Computed values

hydroxylated (101) surface of α-cristobalite SiO₂, 4.9 OH nm⁻², all single silanols, reaction O-Mn(EtCp)* + NH3 → O-Mn(NH2)* + EtCpH (co-reactant's ligand exchange; following O-H* + Mn(EtCp)2 → O-Mn(EtCp)* + EtCpH; the grafted Mn is bonded to one O and one OH of the surface), 1.63 nm² cell / ωB97M-V//r2SCAN+rVV10 (remark: not checked against measurements) / adsorption energy before reaction (negative if bound) -0.99 eV / reaction energy (from the separated reactants to the separated products, at the best site found) 0.76 eV
amorphous In-Ga-Zn oxide (In:Ga:Zn = 1:3:6), O atom (bonded to 4 Zn; 2.90 Å from the defect) at an O vacancy holding one H (charge +1; as H on metal; the missing O was bonded to 1 Ga and 2 Zn; nearest metals Zn at 1.8 Å, Ga at 1.8 Å, Ga at 2.8 Å, Zn at 2.9 Å and Zn at 3.4 Å) / r2SCAN meta-GGA (remark: not checked against measurements; a learned potential made the glass; without the cell's charged background, about 0.2 eV higher per unit of positive charge; with the core hole its sign may differ) / initial-state O 1s binding-energy shift (relative to its element's mean in the defect-free film) 0.13 eV / initial-state O 1s binding-energy shift (relative to the same atom without the defect) 0.13 eV
amorphous ternary oxide containing indium and gallium in a mole ratio of 1 to 2, In atom (with a share of the trapped electrons; neighbours O at 2.22, 2.24, 2.25 and 2.31 Å; nearest metal Ga at 2.75 Å; 1.69 Å from the defect) at an O vacancy holding one H (charge -1; as H on metal; the missing O was bonded to 1 In and 2 Ga; nearest metals Ga at 1.6 Å, In at 1.7 Å, Ga at 2.1 Å, Ga at 3.2 Å and Ga at 3.8 Å) / r2SCAN meta-GGA (remark: a learned potential made the glass; metals trap two of the electrons, and in HSE06 such forms are almost never as stable as charge +1) / gain of s electrons in the atom's sphere (relative to the same atom without the defect) 0.16
gaseous HfCpCl2, name: dichloro(cyclopentadienyl)hafnium / binary-encounter-Bethe (BEB) theory on G0W0 levels//ωB97X-D3(BJ) (remark: not checked against measurements) / peak total electron-impact ionization cross section 23.3 Å² / electron energy at the peak of the ionization cross section 68 eV
initially clean ZrN(100) after adsorption of 14.3 O atoms per nm², 0.84 nm² cell / r2SCAN+rVV10 (remark: a rebuilt layer, which a real surface needn't reach; the slab may be too thin) / number of broken back bonds in the cell 39
H₂O₂/m-HfO₂(001) (clean surface), coverage 0.95 per nm², intact / r2SCAN+rVV10 (remark: the surface is metastable, as it has a lower form; at best metastable, as a reacted form is lower in r2SCAN+rVV10; a bond of the surface opens) / shortest bond from adsorbate O to surface Hf 2.19 Å / shortest hydrogen bond (O-H···O, from the adsorbate's H to the acceptor) 1.47 Å / largest change in O-H bond length on adsorption 0.079 Å / largest change in O-O bond length on adsorption -0.005 Å
Cu₂O(111) from a bare start, with 2.4 O per nm² substituted, each by 2 Cl, 1.24 nm² cell / RPBE//r2SCAN+rVV10 (remark: a rebuilt layer, which a real surface needn't reach) / shift of the vacuum level from the unmodified surface (against the potential deep in the slab) 0.81 eV
V_O in a-In-Ge-O (In:Ge = 5:1) / HISS (remark: a learned potential made the glass; not checked against measurements) / standard deviation over sites of the lowest single-hop barrier (charge +2, the vacancy moves) 0.39 eV
diamond cubic Si (Fd-3m), Bi on Si's site next to interstitial Cl, net spin 1 μB at charge +1 and 0 μB at charge 0 / HSE06 hybrid DFT (remark: it has rearranged away from the named sites; one charge is never the lowest (negative U); the pair isn't bound at some charges) / transition level above valence band (+1/0) 0.46 eV / transition level below conduction band (+1/0) 0.68 eV
reaction Zr(N(CH3)2)4* → Zr(CH3NCH2)(N(CH3)2)3* + H* on Al-terminated D023-ZrAl3(110) / r2SCAN+rVV10//rev-vdW-DF2 (remark: the same calculation in rev-vdW-DF2 missed its lab check; the barrier may be too low, as DFT didn't follow the whole path) / activation barrier from the adsorbed reactant 0.86 eV / energy of the transition state relative to the gas-phase reactant -1.95 eV
SiCl₄* dissociation to SiCl₃* + Cl* on the (111) face of Si-terminated CoSi₂ carrying 1.3 ⁱPr-amd per nm², 1.49 nm² cell, iPr-amd: N,N'-diisopropylacetamidinate / harmonic transition-state theory on RPBE//rev-vdW-DF2 (remark: the saddle is mainly another motion than the bond's breaking; may be too fast, as any rise to the separated fragments isn't counted; the reactant is unbound in this method, so this means little) / log10 of the forward rate constant in s⁻¹ (200 °C) -10.9 / log10 of the forward rate constant in s⁻¹ (300 °C) -6.9 / log10 of the forward rate constant in s⁻¹ (400 °C) -4.0
amorphous In-Ga-Zn oxide (In:Ga:Zn = 2:3:1), O atom (neighbours Ga at 1.86 Å (which has 4 O), Ga at 1.87 Å (4 O), In at 2.20 Å (6 O)), defect-free, quenched sample 6, 1 eV broadening, energy scale calibrated to ZnO's measured peak / r2SCAN with a full core hole (remark: such values missed their lab check; a learned potential made the glass) / onset of the O K-edge absorption (where the cross-section reaches 0.25 Mb) 532.60 eV / centroid of the O K-edge absorption (over 528 to 548 eV) 538.21 eV / peak energy of the O K-edge absorption (the only peak) 535.4 eV
reactant complex for gas-phase abstraction from MoF₅ by SiCl₃ to give MoF₄ and SiCl₃F, triplet / ωB97X-D3(BJ) / entropy at 298 K and 1 bar relative to the separated reactants -164.3 J/(mol K) / Mo-Cl distance (additional bond between the two reactants) 2.67 Å / Mo-Cl Mayer bond order (additional bond between the two reactants) 0.42 / total Hirshfeld charge on the first reactant's atoms -0.17 e / net spin population on the first reactant's atoms 1.03
F/NH-terminated β-Si₃N₄(0001) (6.0 F/nm², 6.0 NH/nm²), reaction Si* + F* + SiBr4(g) → SiBr* + SiFBr3(g) at a top Si atom (originally bonded to 3 N and 1 F), 1.50 nm² cell / RPBE//r2SCAN+rVV10 (remark: not checked against measurements) / reaction energy of the ligand's uptake 0.34 eV
amorphous ternary oxide containing gallium and zinc in a mole ratio of 5 to 1, Ga atom (neighbours O at 1.86, 1.92, 1.92, 1.94 and 2.03 Å; nearest metal Ga at 2.83 Å; 7.41 Å from the defect) at an O vacancy (charge +1; the missing O was bonded to 4 Ga; nearest metals Ga at 1.8 Å, Ga at 2.0 Å, Ga at 2.2 Å, Ga at 2.4 Å and Ga at 3.0 Å) / r2SCAN meta-GGA (remark: a learned potential made the glass; this form is never the stable one in HSE06) / net s spin on the atom (in its PAW sphere) 0.004 electrons / net p spin on the atom (in its PAW sphere) 0.002 electrons / net d spin on the atom (in its PAW sphere) 0.001 electrons
GaAl3P4 (P-43m), Ce on Ga's site, an ordered alloy / DD-RSH-CAM (remark: a charge may not be stable; not checked against measurements) / highest stable charge 1 e / lowest stable charge 0.00 e
zinc blende BN, B on the N site (B(N)), net spin 1 μB at charge +1 and 2 μB at charge 0 / DD-r2SCAN (remark: the spin is unsure; such values missed their lab check) / emission width at 0 K (electron capture at charge +1) 0.91 eV / emission width at 0 K (hole capture at charge 0) 0.51 eV
BaTiO3 (P4mm), tetragonal perovskite structure, in tension along [111], other stresses relaxed / r2SCAN meta-GGA (remark: in r2SCAN the structure is unstable, or nearly so, even before it's strained; the structure may change to another form before the highest stress) / volume change (at 15% tensile strain) 15.2 % / volume change (at 17.5% tensile strain) 17.8 %
Cl_O in amorphous In-Ga oxide (In:Ga = 2:1), at an O site originally bonded to In at 2.08 Å, In at 2.14 Å, In at 2.15 Å, In at 2.40 Å / r2SCAN meta-GGA (remark: a learned potential made the glass; not checked against measurements; one site in one model) / Fermi level, counted upwards from the conduction band minimum, at which the ion takes two electrons and parts into a neutral O vacancy and a distant ion (charge +1) 0.66 eV
bare TiO₂(101) (anatase), reaction SiH3* → SiH2* + H* (further dissociation; following SiH3(NiPr2) → SiH3* + NiPr2*; the grafted Si is bonded to one O of the surface), 1.16 nm² cell / r2SCAN+rVV10 / length of the new H-Ti bond in the product 1.72 Å / length of the new Si-O bond in the product 1.69 Å
amorphous In-Ga-Zn oxide (In:Ga:Zn = 1:2:1), O atom (bonded to 2 In, 1 Ga and 1 Zn; to 2 In and 1 Ga without the defect; 3.25 Å from the defect) at interstitial H (charge +1; as a hydroxyl; nearest metals Ga at 2.5 Å, Zn at 2.5 Å, Zn at 2.6 Å, In at 2.8 Å and Ga at 3.0 Å) / r2SCAN meta-GGA (remark: such values missed their lab check; a learned potential made the glass) / quadrupole coupling C_Q of ¹⁷O 2.42 MHz / field-gradient asymmetry η 0.87
N-vacancy defect near the interface between Si₃N₄ and Si(001), 0.3 Å into the amorphous Si3N4 from interface 1 / TASK (remark: one site in one model; the carrier is trapped on other atoms nearby; the defect moves or rebonds away from this site; the same calculation in HSE06 missed its lab check) / transition level above valence band of Si (0/-1) 0.38 eV
hexagonal SZn (P6₃mc), decohesion between adjacent (101̄0) planes, wurtzite structure / r2SCAN meta-GGA (remark: this method missed its lab check; leaves out plastic flow and lattice trapping) / Griffith mode-I fracture toughness (lowest over the crack front's directions) 0.314 MPa m^0.5 / Griffith mode-I fracture toughness (highest over the crack front's directions) 0.318 MPa m^0.5
amorphous 3:2:1 indium-gallium-zinc oxide, Ga atom (bonded to 4 O; 3.72 Å from the defect) at interstitial H (charge +1; as a hydroxyl; nearest metals Zn at 2.4 Å, In at 2.5 Å, Zn at 2.5 Å, Ga at 2.6 Å and Zn at 2.7 Å) / r2SCAN meta-GGA (remark: not checked against measurements; a learned potential made the glass; without the cell's charged background, about 0.2 eV higher per unit of positive charge; with the core hole its sign may differ) / initial-state Ga 1s binding-energy shift (relative to its element's mean in the defect-free film) 0.31 eV / initial-state Ga 1s binding-energy shift (relative to the same atom without the defect) 0.06 eV